Computed values

With HSE06, we obtain for the (100) surface of Ba2As (I4/mmm) (12.3 Å film) a calculated band gap of 0.00 eV. Calculations on the (100) surface of SrAg2Te2 (I4/mmm) (6.3 Å film) with HSE06 (remark: doubtful: it includes the strain energy of another functional's geometry) yield a surface energy of 0.70 J/m2. Calculations on the (110) surface plane of MgScAu2 (Fm-3m, #225) (11.7 Å film) with PBEsol yield a calculated band gap of 0.00 eV. Calculations on the (110) surface plane of InGaAlP3 (Cmc21, #36) (7.7 Å film) with HSE06 yield a mean distance to the nearest neighbour of 2.345 Å, a distance between the film's outermost nuclei of 7.246 Å and a shortest distance between two atoms of 2.271 Å. Calculations on Na substituting for Sc in thortveitite (Sc2Si2O7) (C2/m) (1 in 6) with r2SCAN yield a substitution energy of 9.55 eV. With r²SCAN+SOC, we obtain for the (001) surface plane of ScIrAl2 (Cmcm, #63) (7.0 Å film) a density of states within about 0.2 eV of the Fermi level of 0.438 states/eV per atom. With r2SCAN, we obtain for the (001) surface plane of BaPt4In6 (I-42m, #121) (5.0 Å film) a work function of 4.11 eV. Calculations on Ti4Ir3 (P-1, #2) with PBEsol yield a density of states within about 0.4 eV of the Fermi level of 0.809 states/eV per atom.